formula; space group; system; method; remark; CBM effective mass [m_0]
HfGeSi2O8; Pm; -; PBE; -; 0.52
Au1 Ca2 N1; #225; at 7.5 GPa; PBEsol; doubtful: the gap is so narrow that the bands may be inverted; 0.12
Ge2 O4 S2 Zr1; #1; -; PBE+U; -; 1.00
Mg3GaAlO6; R3m; +1.5% uniaxial strain along [0001]; r²SCAN+rVV10; -; 0.36
Ba2TiZrO6; P4/mmm; +2% uniaxial strain along [100]; PBEsol; -; 0.59
KGaF4 (potassium tetrafluorogallate); #119; -; PBE; -; 0.71
demicheleite-(I) (BiSI); Pnma; -; rev-vdW-DF2; -; 0.33
Mg2 O8 Sn3; #186; -; r²SCAN+rVV10; -; 0.29
Se1 Sn1 Te1 Zn1; #156; -; mBJ; -; 0.51
Mo1 S7 Se1 W3; #156; uniaxial strain ∥ [1-100]: -1.5%; PBE; doubtful; 0.58
Al1 B3 N4; #25; at 2 GPa; rev-vdW-DF2; -; 0.71
Ge3 O8 Si1; #12; shear strain of +1.5% between the [100] and [010] directions; PBEsol; -; 0.29